Crystal; Symmetry; Case; Theory; Remark; Result
monoclinic Ta3VO8; P2/m; +2% biaxial strain parallel to (001), zero out-of-plane strain; CHGNet 0.3.0 (machine-learned potential); -; "energy relative to the unstrained cell 8.905 meV/atom; mean in-plane stress, positive in tension 5.713 GPa"
rhombohedral CoNiSi4; R-3m; ε_biax = +1% in the (10-10) plane; GFN1-xTB (tight binding); -; "energy relative to the unstrained cell 1.230 meV/atom; mean in-plane stress, positive in tension 1.393 GPa"
tetragonal MgLa2O4; I4/mmm; [110] axis strained uniaxially by +2.4%; SevenNet-0 (machine-learned potential); -; "energy relative to the unstrained cell 3.524 meV/atom; uniaxial stress, positive in tension 3.382 GPa"
trigonal SnGe3Si8; P3m1; ε_biax = +1.2% in the (0001) plane; GFN1-xTB (tight binding); -; "energy relative to the unstrained cell 3.273 meV/atom; mean in-plane stress, positive in tension 1.815 GPa"
monoclinic InGaAlAs3; Cm; [001] axis strained uniaxially by -1%; GFN1-xTB (tight binding); -; "energy relative to the unstrained cell 0.300 meV/atom; uniaxial stress, positive in tension -0.406 GPa"
Ni4SiGe3; Pmn21; -1.5% uniaxial strain along [001]; LDA; doubtful; energy relative to the unstrained cell 1.155 meV/atom
NaCl-type lithium hydride; -; +2% biaxial strain parallel to (001), zero out-of-plane strain; MACE-MPA-0 (machine-learned potential); -; "energy relative to the unstrained cell 1.936 meV/atom; mean in-plane stress, positive in tension 1.837 GPa"
tetragonal LiCaSb; P4/nmm; +3% biaxial strain parallel to (001), zero out-of-plane strain; PBEsol; -; "energy relative to the unstrained cell 11.96 meV/atom; mean in-plane stress, positive in tension 2.603 GPa"